Simulation summary

La3CI5 (P-1) by r²SCAN+rVV10 → shear elastic modulus 11.9 GPa, modulus of elasticity in tension 29.8 GPa, negative ratio of transverse to axial strain 0.25, density ρ 5.22 g cm⁻³, B 19.9 GPa, universal elastic anisotropy (A_U) 0.78